Simulation summary

1. thermal ALD of MoSi2 on Mo/Si-terminated tetragonal MoSi2(110) from MoH2Cp2, then Si2Cl6, then H2, doses: 10 Pa for 2 s then 100 Pa for 10 s then 100 Pa for 10 s, with 5 s purges: a mean-field microkinetic model on r2SCAN+rVV10//rev-vdW-DF2 (worse than guessing on published processes) (remark: this model missed its lab check; the precursor already loosens a ligand as it lands; the model has no sink for the precursor's carbon, so any that stays limits growth; some by-products' volatility is assumed; no growth of MoSi2, with solid C favoured; that may be false, as this functional puts deposition too far uphill) net GPC (Mo, 200 °C) 0.00 atoms/nm², net GPC (Si, 200 °C) 0.00 atoms/nm², net GPC (Mo, 300 °C) 0.00 atoms/nm², net GPC (Si, 300 °C) 0.00 atoms/nm², net GPC (Mo, 400 °C) 0.0063 atoms/nm², net GPC (Si, 400 °C) 0.013 atoms/nm²
2. thermal ALD of Mo on Mo(110) using Mo(CH2CHCH2)4 and H2O, doses: 10 Pa for 2 s then 100 Pa for 10 s, with 5 s purges: a mean-field microkinetic model on rev-vdW-DF2 (worse than guessing on published processes) (remark: this model missed its lab check; the precursor already loosens a ligand as it lands; the model has no sink for the precursor's carbon, so any that stays limits growth; saturation is unsure, as dense layers rebuild the surface; no growth of Mo, with solid MoC favoured; that may be false, as this functional puts deposition too far uphill) net GPC (Mo, 300 °C) 0.019 atoms/nm²
3. thermal ALD of Mo5Si3 on Si-terminated Mo5Si3(110) using Mo(C6H6)2, SiH4 and H2 in sequence, doses: 10 Pa for 2 s then 100 Pa for 10 s then 100 Pa for 10 s, with 5 s purges: a mean-field microkinetic model on RPBE//rev-vdW-DF2 (worse than guessing on published processes) (remark: this model missed its lab check; the model has no sink for the precursor's carbon, so any that stays limits growth; no growth of Mo5Si3; that may be false, as this functional puts deposition too far uphill) net GPC (Mo, 400 °C) 0.00 atoms/nm², net GPC (Si, 400 °C) 0.00 atoms/nm²